First-principles data

According to HSE06 hybrid DFT, V_O + N near the interface of a-Al₂O₃ on a-In₃GaZn₂O₈ (distance from interface 1 into the amorphous In₃GaZn₂O₈: 2.6 Å) (remark: one site in one model; includes a wider rearrangement of the stack; this method missed its lab check) has a transition level above valence band of amorphous In3GaZn2O8 (+3/+2) of 1.23 eV.
At the DFT (PBEsol) level, cubic MgO (space group Fm-3m) shows a distance from Mg to O (the 6 nearest O) of 2.10 Å and a stretching force constant between Mg and O (the 6 nearest O) of 1.3 eV/Å².
According to r2SCAN+rVV10, MoCl5 adsorbed on Si(100)-(2×1), with one OH and one H on each dimer, and every OH on the same side of the row (coverage 0.85 per nm², intact) (remark: the gap nearly closes, so it's sensitive to the cell and method) has a shortest bond from adsorbate Mo to surface O of 2.16 Å, a shortest hydrogen bond (O-H···Cl, from the surface's H to the acceptor) of 2.33 Å and a largest change in Mo-Cl bond length on adsorption of 0.155 Å.
According to r2SCAN meta-GGA, a C_{O}-Si_{Hf} pair in monoclinic ZrHfO₄ (space group Pc) (polar orthorhombic phase, Hf and Zr in alternate (001) planes, charge +4, at a 4-fold site of O, C1 symmetry, local vibrational mode: the 3rd highest of 5, mainly a stretch of O-Si) has a share of the mode's kinetic energy (on an O 1.66 Å from the defect's Si) of 0.53, a share of the mode's kinetic energy (on the defect's Si) of 0.33 and a share of the mode's kinetic energy (on an O 1.68 Å from the defect's Si) of 0.07.